DFT results

formula & symmetry & method & result \\
\hline
MgZn & Pnma & r2SCAN meta-GGA & ρλ along the worst axis 14.9 ×10⁻¹⁶ Ω m² \\
La$_{2}$MgAg$_{3}$Al$_{4}$ & P-4m2 & r2SCAN meta-GGA & ρλ along the worst axis 22.0 ×10⁻¹⁶ Ω m² \\
Mo$_{15}$Se$_{19}$ & R-3c & r2SCAN meta-GGA & ρλ along the worst axis 174 ×10⁻¹⁶ Ω m² \\
LaMg$_{8}$Pd$_{4}$ & I4/mmm & r2SCAN meta-GGA & ρλ along the worst axis 22.7 ×10⁻¹⁶ Ω m² \\
CsOsTaO$_{6}$ & Imma & r2SCAN meta-GGA & ρλ along the worst axis 191 ×10⁻¹⁶ Ω m²; current spin polarization 100 % \\
ScZnGe & P6$_{3}$/mmc & r2SCAN meta-GGA & ρλ along the worst axis 68.5 ×10⁻¹⁶ Ω m² \\
SrGa$_{2}$ & Imma & r2SCAN meta-GGA & ρλ along the worst axis 59.4 ×10⁻¹⁶ Ω m² \\
AgAl$_{3}$ & Pmmn & r2SCAN meta-GGA & ρλ along the worst axis 13.9 ×10⁻¹⁶ Ω m² \\
Sr$_{2}$AuSn$_{6}$ & Amm2 & r2SCAN meta-GGA & ρλ along the worst axis 126 ×10⁻¹⁶ Ω m² \\
V$_{2}$FeCo & P4/mmm & r2SCAN meta-GGA & ρλ along the worst axis 9.83 ×10⁻¹⁶ Ω m²; current spin polarization -16 % \\
Pd$_{6}$AlSn$_{2}$ & P-62m & r2SCAN meta-GGA & ρλ along the worst axis 14.3 ×10⁻¹⁶ Ω m² \\
FeRh$_{2}$IrO$_{8}$ & Cmmm & r2SCAN+U & ρλ along the worst axis 64.9 ×10⁻¹⁶ Ω m² \\
ScMg$_{2}$Ge & P4/mmm & r2SCAN meta-GGA & ρλ along the worst axis 17.6 ×10⁻¹⁶ Ω m² \\
SrIn$_{8}$Bi$_{6}$ & R-3 & r2SCAN+rVV10 & ρλ along the worst axis 40.5 ×10⁻¹⁶ Ω m² \\
Hf$_{2}$NbSi$_{2}$ & P4/mbm & r2SCAN meta-GGA & ρλ along the worst axis 22.8 ×10⁻¹⁶ Ω m² \\
Ti$_{4}$TaRh$_{5}$ & P4/mmm & r2SCAN meta-GGA & ρλ along the worst axis 22.1 ×10⁻¹⁶ Ω m² \\
Ba$_{2}$Sn$_{2}$Bi & Cmmm & r2SCAN+rVV10 & ρλ along the worst axis 49.7 ×10⁻¹⁶ Ω m² \\
Y$_{5}$Zn$_{2}$Al & I4/mcm & r2SCAN meta-GGA & ρλ along the worst axis 32.1 ×10⁻¹⁶ Ω m²; current spin polarization -21 % \\
Ce3Pt3In2Sn & Amm2 & r2SCAN meta-GGA & ρλ along the worst axis 37.2 ×10⁻¹⁶ Ω m² \\
Y2AgZn3Ga4 & P-4m2 & r2SCAN meta-GGA & ρλ along the worst axis 18.2 ×10⁻¹⁶ Ω m² \\
Sc$_{3}$Zr$_{13}$ & Amm2 & r2SCAN meta-GGA & ρλ along the worst axis 25.5 ×10⁻¹⁶ Ω m² \\
Ca$_{4}$AlSn$_{3}$ & Pmm2 & r2SCAN meta-GGA & ρλ along the worst axis 200 ×10⁻¹⁶ Ω m² \\
Nb$_{4}$Cr$_{5}$MnFe$_{2}$ & Amm2 & r2SCAN meta-GGA & ρλ along the worst axis 29.7 ×10⁻¹⁶ Ω m²; current spin polarization 4 % \\
NbRhPt$_{2}$ & P4/mmm & r2SCAN meta-GGA & ρλ along the worst axis 29.5 ×10⁻¹⁶ Ω m² \\